First-principles data

## CaZnW2O8 [I-4]
DFT-HSE06 results
remark: doubtful: the cell and its end members may not have kept one structure
ΔH_mix relative to CaWO4 (I41/a) and ZnWO4 (I41/a): 33.33 meV atom⁻¹